[HSE06] AuVF6 [R-3], +3% uniaxial strain along [0001]: volume = 16.2 Å³/atom
[r²SCAN] cubic Cu₄Al [P2₁3, no. 198], (110) in-plane biaxial strain of -2% (remark: doubtful): density of states within about 0.4 eV of the Fermi level = 0.282 states/eV per atom
[WC] cubic LaCoZn₃ [Pm3̄m, no. 221]: density of states within about 0.2 eV of the Fermi level = 0.777 states/eV per atom, spin polarisation near the Fermi level = 3.11 %, largest spin moment on one atom = 0.172 μB
[PET-OMat-S (machine-learned potential)] CdZnTiSe4 [I-4]: volume = 27.6 Å³/atom
[HSE06] orthorhombic Pd₆AuAl₂ [Fmmm, no. 69]: density of states within about 0.2 eV of the Fermi level = 0.276 states/eV per atom
[HSE06] Mg2Hg3ZnS6 [P3m1]: calculated band gap = 1.48 eV
[PBEsol] orthorhombic Mn₃Co₂Ni₇ [Pmmm, no. 47]: formation energy = -0.04 eV/atom
[r²SCAN] monoclinic Bi₃SbV₄O₁₆ [P2, no. 3], (100) in-plane biaxial strain of -0.8%: lattice constant a = 5.047 Å, lattice constant b = 11.90 Å, lattice constant c = 5.256 Å, density = 6.354 g/cm³, mean distance to the nearest neighbour = 1.819 Å, shortest distance from V to its first shell of neighbours = 1.669 Å